Within HSE06@PBE, a 2D sheet of ordered In₀.₅Ga₀.₅S (remark: doubtful) is found to have an electron affinity of 4.27 eV.
A 2D sheet of indium monoselenide (InSe) (bilayer, one layer rotated by 180°, Se directly above Se) was studied in PBEsol+D3(BJ), where its electron affinity equals 4.42 eV.
Within DFT (r2SCAN), alpha-Ti (P63/mmc) is found to have a density of states N(E) averaged over approximately EF ± 0.4 eV of 1.038 states/eV per atom.
InZr (Pnma) was studied in LAK (remark: doubtful: it includes the strain energy of another functional's geometry), where its enthalpy of formation equals -0.19 eV per atom.